| Formula | Space group | Case | Theory | Remark | Result |
|---|---|---|---|---|---|
| columbium | No. 229 | under uniaxial tension along [111], all other stress components relaxed | r2SCAN | - | deformation energy ΔE at 1% strain in tension 0.2 meV per atom; deformation energy ΔE at 2.5% strain in tension 1.5 meV per atom; deformation energy ΔE at 3.8% strain in tension 3.4 meV per atom; deformation energy ΔE at 4.4% strain in tension 4.5 meV per atom; deformation energy ΔE at 5% strain in tension 5.6 meV per atom; deformation energy ΔE at 7.5% strain in tension 11.9 meV per atom |
| Al3 Pd2 | No. 164 | Ni2Al3-type (D5₁₃), relaxed shear on (10$\bar{1}$1) along [$\bar{1}$2$\bar{1}$0] | r2SCAN | the indices depend on the axes' setting, which may be turned 180° about c from the usual one; past the first instability in r2SCAN | energy increase ΔE relative to the unsheared crystal at 24.5% shear strain 194.0 meV per atom; energy increase ΔE relative to the unsheared crystal at 25.7% shear strain 208.9 meV per atom; energy increase ΔE relative to the unsheared crystal at 28% shear strain 237.2 meV per atom; energy increase ΔE relative to the unsheared crystal at 31.5% shear strain 279.8 meV per atom |
| gallium monoarsenide | No. 216 | ordered alloy with N substituting for 1 of 8 As atoms, neutral Ga$_{8}$As$_{7}$N supercell, space group F$\bar{4}$3m, uniaxial tension along [111], all other stress components relaxed | r2SCAN | - | deformation energy ΔE at 1% strain in tension 0.9 meV per atom; deformation energy ΔE at 2.5% strain in tension 5.6 meV per atom; deformation energy ΔE at 3.8% strain in tension 12.5 meV per atom; deformation energy ΔE at 4.4% strain in tension 16.8 meV per atom; deformation energy ΔE at 5% strain in tension 21.9 meV per atom; deformation energy ΔE at 6.2% strain in tension 33.2 meV per atom |
| zinc(II) sulfide | No. 216 | under uniaxial tension along [100], all other stress components relaxed | r2SCAN | past the first instability in r2SCAN | deformation energy ΔE at 32.5% strain in tension 449.7 meV per atom; deformation energy ΔE at 35% strain in tension 519.4 meV per atom; deformation energy ΔE at 37.5% strain in tension 592.7 meV per atom; deformation energy ΔE at 40% strain in tension 668.9 meV per atom; deformation energy ΔE at 42.5% strain in tension 747.5 meV per atom; deformation energy ΔE at 45% strain in tension 828.1 meV per atom |
| ruthenium monosilicide | No. 221 | fully relaxed (001)[100] shear deformation | r2SCAN | past the first instability in r2SCAN | energy increase ΔE relative to the unsheared crystal at 14% shear strain 72.9 meV per atom; energy increase ΔE relative to the unsheared crystal at 17.5% shear strain 116.8 meV per atom; energy increase ΔE relative to the unsheared crystal at 21% shear strain 170.1 meV per atom; energy increase ΔE relative to the unsheared crystal at 24.5% shear strain 230.4 meV per atom; energy increase ΔE relative to the unsheared crystal at 28% shear strain 296.8 meV per atom; energy increase ΔE relative to the unsheared crystal at 31.5% shear strain 367.5 meV per atom |
| platinum dialuminide | No. 225 | fluorite-type structure, uniaxial strain normal to (100), lateral lattice fixed | r2SCAN | - | deformation energy ΔE at 1.2% strain in tension 1.5 meV per atom; deformation energy ΔE at 3% strain in tension 8.7 meV per atom; deformation energy ΔE at 6% strain in tension 32.9 meV per atom; deformation energy ΔE at 9% strain in tension 70.4 meV per atom; deformation energy ΔE at 12% strain in tension 119.3 meV per atom; deformation energy ΔE at 15% strain in tension 178.1 meV per atom |
| germanium | No. 227 | ordered alloy with Zn substituting for 1 of 16 Ge atoms, neutral Ge$_{15}$Zn supercell, space group F$\bar{4}$3m, uniaxial tension along [111], all other stress components relaxed | r2SCAN | - | deformation energy ΔE at 15% strain in tension 151.7 meV per atom; deformation energy ΔE at 17.5% strain in tension 198.1 meV per atom; deformation energy ΔE at 20% strain in tension 245.8 meV per atom; deformation energy ΔE at 22.5% strain in tension 292.1 meV per atom |
| copper | No. 225 | ordered alloy with As substituting for 1 of 16 Cu atoms, neutral Cu$_{15}$As cell of space group Im-3m, uniaxial tension along [110], other stress components relaxed | r2SCAN | - | deformation energy ΔE at 10% strain in tension 24.9 meV per atom |
| elemental ruthenium | No. 225 | fully relaxed (001)[110] shear deformation | r2SCAN | - | energy increase ΔE relative to the unsheared crystal at 1.4% shear strain 2.1 meV per atom; energy increase ΔE relative to the unsheared crystal at 3.5% shear strain 13.2 meV per atom |
| SnO | P4/nmm | litharge structure, in tension along [001], other stresses relaxed | r2SCAN+rVV10 | - | deformation energy ΔE at 10% strain in tension 12.5 meV per atom; deformation energy ΔE at 10.6% strain in tension 13.7 meV per atom; deformation energy ΔE at 11.2% strain in tension 15.0 meV per atom; deformation energy ΔE at 11.9% strain in tension 16.2 meV per atom; deformation energy ΔE at 12.5% strain in tension 17.7 meV per atom; deformation energy ΔE at 13.1% strain in tension 18.8 meV per atom |
| Cu3 Sn1 | No. 59 | D0a, cell axes b < c < a, (001) plane sheared toward [010], stress-free in all other components | r2SCAN | - | energy increase ΔE relative to the unsheared crystal at 1.4% shear strain 0.5 meV per atom; energy increase ΔE relative to the unsheared crystal at 3.5% shear strain 3.0 meV per atom; energy increase ΔE relative to the unsheared crystal at 7% shear strain 11.6 meV per atom; energy increase ΔE relative to the unsheared crystal at 10.5% shear strain 25.0 meV per atom; energy increase ΔE relative to the unsheared crystal at 12.2% shear strain 33.0 meV per atom; energy increase ΔE relative to the unsheared crystal at 12.8% shear strain 35.8 meV per atom |
| TiN | Fm-3m | ordered alloy with C on 1 of 8 N sites, neutral Ti8N7C cell of symmetry Fm-3m, in tension along [100], other stresses relaxed | r2SCAN | - | deformation energy ΔE at 15% strain in tension 198.1 meV per atom; deformation energy ΔE at 17.5% strain in tension 242.9 meV per atom; deformation energy ΔE at 20% strain in tension 286.3 meV per atom |
| SnO2 | P42/mnm | rutile-type structure, in tension along [110], other stresses relaxed | r2SCAN | past the first instability in r2SCAN | deformation energy ΔE at 10% strain in tension 104.9 meV per atom; deformation energy ΔE at 12.5% strain in tension 151.5 meV per atom; deformation energy ΔE at 15% strain in tension 200.7 meV per atom; deformation energy ΔE at 17.5% strain in tension 250.2 meV per atom; deformation energy ΔE at 20% strain in tension 298.2 meV per atom |
| Ni3Si | Pm-3m | L12 structure, in tension along [111], other stresses relaxed | r2SCAN | past the first instability in r2SCAN | deformation energy ΔE at 25% strain in tension 393.7 meV per atom; deformation energy ΔE at 27.5% strain in tension 444.3 meV per atom |
| aluminium arsenide | No. 216 | under [110] uniaxial compressive stress | r2SCAN | - | strain energy at 0.8% compressive strain 0.5 meV per atom; strain energy at 2% compressive strain 3.5 meV per atom; strain energy at 4% compressive strain 14.4 meV per atom; strain energy at 6% compressive strain 33.7 meV per atom; strain energy at 8% compressive strain 62.3 meV per atom; strain energy at 10% compressive strain 101.1 meV per atom |
| W | Im-3m | ordered alloy with Sn on 1 of 16 W sites, neutral W15Sn cell of symmetry Pm-3m, in tension along [100], other stresses relaxed | r2SCAN | - | deformation energy ΔE at 1% strain in tension 1.8 meV per atom; deformation energy ΔE at 2.5% strain in tension 11.0 meV per atom; deformation energy ΔE at 5% strain in tension 40.8 meV per atom; deformation energy ΔE at 7.5% strain in tension 84.4 meV per atom; deformation energy ΔE at 10% strain in tension 136.4 meV per atom; deformation energy ΔE at 12.5% strain in tension 192.2 meV per atom |
| aluminium antimonide | No. 216 | under uniaxial tension along [100], all other stress components relaxed | r2SCAN | - | deformation energy ΔE at 1% strain in tension 0.6 meV per atom; deformation energy ΔE at 2.5% strain in tension 3.6 meV per atom; deformation energy ΔE at 5% strain in tension 14.4 meV per atom; deformation energy ΔE at 7.5% strain in tension 32.7 meV per atom; deformation energy ΔE at 10% strain in tension 58.7 meV per atom; deformation energy ΔE at 12.5% strain in tension 92.2 meV per atom |
| titanium monoaluminide | No. 123 | L1_0, uniaxial tensile stress along [100] with the remaining stress components relaxed to zero | r2SCAN | run without spin, though a magnetic state lies lower at the highest stress | deformation energy ΔE at 1% strain in tension 0.7 meV per atom; deformation energy ΔE at 2.5% strain in tension 4.3 meV per atom; deformation energy ΔE at 5% strain in tension 17.0 meV per atom; deformation energy ΔE at 7.5% strain in tension 37.7 meV per atom; deformation energy ΔE at 10% strain in tension 65.5 meV per atom; deformation energy ΔE at 12.5% strain in tension 99.2 meV per atom |
| NbN | Fm-3m | in uniaxial strain normal to (111), lateral lattice held | r2SCAN | in r2SCAN the structure is unstable, or nearly so, even before it's strained | deformation energy ΔE at 18% strain in tension 340.1 meV per atom; deformation energy ΔE at 21% strain in tension 441.9 meV per atom; deformation energy ΔE at 24% strain in tension 554.6 meV per atom; deformation energy ΔE at 27% strain in tension 678.1 meV per atom; deformation energy ΔE at 30% strain in tension 811.7 meV per atom; deformation energy ΔE at 33% strain in tension 954.6 meV per atom |
| Al1 Mo3 | No. 223 | Cr$_{3}$Si-type, (001)[110] shear, other stress components relaxed | r2SCAN | - | energy increase ΔE relative to the unsheared crystal at 1.4% shear strain 1.0 meV per atom; energy increase ΔE relative to the unsheared crystal at 3.5% shear strain 6.4 meV per atom; energy increase ΔE relative to the unsheared crystal at 7% shear strain 25.5 meV per atom; energy increase ΔE relative to the unsheared crystal at 10.5% shear strain 56.9 meV per atom; energy increase ΔE relative to the unsheared crystal at 14% shear strain 99.6 meV per atom; energy increase ΔE relative to the unsheared crystal at 17.5% shear strain 152.5 meV per atom |
| carborundum | No. 186 | 6H, (0001)[1$\bar{1}$00] shear, all other stress components relaxed | r2SCAN | - | energy increase ΔE relative to the unsheared crystal at 21% shear strain 226.9 meV per atom; energy increase ΔE relative to the unsheared crystal at 24.5% shear strain 298.1 meV per atom; energy increase ΔE relative to the unsheared crystal at 26.2% shear strain 335.3 meV per atom; energy increase ΔE relative to the unsheared crystal at 26.7% shear strain 344.7 meV per atom |